Computed values

a rearranged form of fluorinated β-Ga2O3(010), with terminal F and bridging F, after replacing 2.9 O per nm² by 2 F each (A = 1.37 nm² per surface cell) was studied in HSE06//r2SCAN+rVV10 (remark: a rebuilt layer, which a real surface needn't reach), where its HOMO level of the slab's upper half relative to vacuum equals -10.22 eV and its CBM of the slab's upper half vs. vacuum equals -4.92 eV.

OH-covered anatase TiO₂(001) with 4.7 nm⁻² on-top OH, after one-for-one Cl-for-OH exchange of 0.8 OH nm⁻² (A = 1.28 nm² per surface cell) was studied in HSE06//r2SCAN+rVV10 (remark: a rebuilt layer, which a real surface needn't reach), where its HOMO level of the slab's upper half relative to vacuum equals -8.97 eV and its CBM of the slab's upper half vs. vacuum equals -5.08 eV.

a-Si₃N₄ with mixed NH₂/NH termination (restructured, HF uptake of 0.9 molecules nm⁻²) (A = 1.16 nm² per surface cell) was studied in HSE06//r2SCAN+rVV10 (remark: a rebuilt layer, which a real surface needn't reach; one patch of a glass that a learned potential made), where its HOMO level of the slab's upper half relative to vacuum equals -5.54 eV and its CBM of the slab's upper half vs. vacuum equals -0.81 eV.

Within r2SCAN+rVV10, InP(110) slab, initially bare, with F surface coverage of 16.3 atoms per square nanometre (A = 1.47 nm² per surface cell) (remark: a rebuilt layer, which a real surface needn't reach; this method missed its lab check on level shifts) is found to have a HOMO level of the slab's upper half relative to vacuum of -6.29 eV and a CBM of the slab's upper half vs. vacuum of -4.45 eV.